First-principles data

Task: estimate the r2SCAN meta-GGA result for MgCd2Zn4Te7 (space group R3m) (at 2 GPa).
Answer: electron effective mass 0.12 m₀

Q: What does r2SCAN meta-GGA give for monoclinic sodium cyanamide (Na2CN2) (space group C2/m)?
A: The electron effective mass is 0.69 m₀.

Q: What does r2SCAN+rVV10 give for rhombohedral Ge6SnSe8 (space group R-3)?
A: The electron effective mass is 0.68 m₀.

Q: What does r2SCAN+rVV10 give for triclinic C6H10N4O (space group P-1)?
A: The electron effective mass is 2.61 m₀.

Task: estimate the HSE06+D3 result for orthorhombic C13H16Ru (space group P2_12_12_1) (at 2 GPa).
Answer: electron effective mass 3.26 m₀

Q: What does r2SCAN meta-GGA give for Cs2NiF6 (space group Fm-3m)?
A: The electron effective mass is 4.72 m₀.

Q: What does vdW-DF2 give for trigonal TlCdCrCl6 (space group P312)?
A: The electron effective mass is 1.35 m₀.

Task: estimate the N12 result for monoclinic CaBiSe2Br (space group C2/m) (ε_biax = +1.5% in the (001) plane, all other strains zero).
Answer: electron effective mass 0.29 m₀

Task: estimate the rVV10 result for monoclinic C10H4F3NO2S (space group P2_1/c) (at 6 GPa) (remark: doubtful).
Answer: electron effective mass 7.58 m₀

Q: What does DFT (PBEsol) give for monoclinic Sr2ZnPBi (space group P2_1/m) (remark: doubtful: the gap is so narrow that the bands may be inverted)?
A: The electron effective mass is 0.48 m₀.

Task: estimate the r2SCAN+rVV10 result for hexagonal Ba3Ti2O3S4 (space group P6_3).
Answer: electron effective mass 2.53 m₀

Q: What does r2SCAN+D3(BJ) give for triclinic C12H24N2S2 (space group P-1)?
A: The electron effective mass is 3.42 m₀.

Q: What does r2SCAN meta-GGA give for orthorhombic tin(IV) nitride (Sn3N4) (space group Pnma)?
A: The electron effective mass is 0.11 m₀.

Q: What does r2SCAN+D3(BJ) give for triclinic C14H14N4O6 (space group P-1) (at 1 GPa)?
A: The electron effective mass is 3.76 m₀.

Task: estimate the MS2 result for monoclinic W4S3Se5 (space group Pm) (biaxially strained by -0.8% in the (001) plane) (remark: doubtful).
Answer: electron effective mass 0.49 m₀

Q: What does r2SCAN+D3(BJ) give for Zr2SnS6 (space group P-3m1)?
A: The electron effective mass is 0.57 m₀.

Q: What does r2SCAN meta-GGA give for monoclinic InGa4P5 (space group Cm) (same cell size and shape as InGa4As5)?
A: The electron effective mass is 0.07 m₀.

Task: estimate the r2SCAN meta-GGA result for tetragonal YSc2In2N5 (space group I4/mmm).
Answer: electron effective mass 0.38 m₀

Q: What does DFT (PBEsol) give for monoclinic CdZrSi2O7 (space group C2) (-4.5% strain applied along the [100] axis)?
A: The electron effective mass is 0.53 m₀.

Task: estimate the DFT-LDA result for monoclinic ScBr2I (space group C2/m) (ε_biax = +2.4% in the (001) plane, all other strains zero) (remark: doubtful).
Answer: electron effective mass 1.76 m₀

Task: estimate the rVV10 result for monoclinic C6H4INO (space group P2_1) (remark: doubtful).
Answer: electron effective mass 2.38 m₀

Task: estimate the r2SCAN meta-GGA result for monoclinic Pb2ZnO2Cl2 (space group C2/m).
Answer: electron effective mass 0.45 m₀

Q: What does r2SCAN+D3(BJ)-ATM give for triclinic C7H3ClN2O2 (space group P-1) (at 3 GPa) (remark: doubtful)?
A: The electron effective mass is 5.40 m₀.

Task: estimate the rVV10 result for monoclinic C4H8N2S2 (space group C2/c) (at 6 GPa).
Answer: electron effective mass 1.79 m₀

Task: estimate the r2SCAN meta-GGA result for Cu2ZnCdGa2S6 (space group P1) (+1.2% biaxial strain in the (001) plane).
Answer: electron effective mass 0.16 m₀

Task: estimate the DFT-LDA result for Mn2GeSe4 (space group I-42m).
Answer: electron effective mass 0.87 m₀

Q: What does DFT (PBEsol) give for orthorhombic Cd3GeS3Te (space group Amm2)?
A: The electron effective mass is 0.40 m₀.

Q: What does MGGAC give for rhombohedral Sr2LiO2I (space group R-3m)?
A: The electron effective mass is 0.57 m₀.

Task: estimate the rVV10 result for orthorhombic carbon ditelluride (CTe2) (space group Pbcn) (biaxially strained by -2.4% in the (001) plane) (remark: doubtful: the gap is so narrow that the bands may be inverted).
Answer: electron effective mass 0.53 m₀

Q: What does MGGAC give for monoclinic SnSi4O9 (space group C2) (at 4.5 GPa) (remark: doubtful)?
A: The electron effective mass is 1.33 m₀.

Q: What does MVS give for orthorhombic PbTi2SnO6 (space group Amm2) (remark: doubtful)?
A: The electron effective mass is 1.35 m₀.

Q: What does MS1 give for arsenopyrite-type iridium pernitride?
A: The electron effective mass is 1.47 m₀.